DFT results

We ran GGA-PBEsol on In$_{4}$Al$_{5}$GaAs$_{8}$Bi$_{2}$ (space group #5) and found that its ΔE$_{mix}$ vs. I$\bar{4}$m2 In$_{2}$Al$_{3}$As$_{4}$Bi and I$\bar{4}$m2 In$_{2}$Ga$_{3}$As$_{4}$Bi is -2.191 meV per atom.